| Crystal | Symmetry | Method | Result |
|---|---|---|---|
| ScPdIn2 | I4/mmm | DFT-r2SCAN | zz component of the Sc electric-field-gradient tensor in its principal axis system 0.06 ×10²¹ V/m²; η of the EFG at Sc 0.00; magnitude of the Sc quadrupole coupling constant 0.299 MHz; maximum scandium nuclear quadrupole resonance (NQR) frequency 0.064 MHz; zz component of the Pd electric-field-gradient tensor in its principal axis system 1.98 ×10²¹ V/m²; η of the EFG at Pd 0.00 |
| Cu5AgAl2 | Pbam | DFT-r2SCAN | zz component of the Ag electric-field-gradient tensor in its principal axis system -3.78 ×10²¹ V/m²; η of the EFG at Ag 0.22; zz component of the Al electric-field-gradient tensor in its principal axis system -0.09 ×10²¹ V/m²; η of the EFG at Al 0.55; magnitude of the Al quadrupole coupling constant 0.325 MHz; maximum aluminum nuclear quadrupole resonance (NQR) frequency 0.093 MHz |